DFT results

Formula & Symmetry & Functional & Calculated VBM–CBM gap [eV] \\
\hline
Cs$_2$LiScCl$_6$ & P$\bar{3}$m1, No. 164 & WC & 3.88 \\
PtRuCuAl & P42/mmc & DFT-HSE06 & 0.00 \\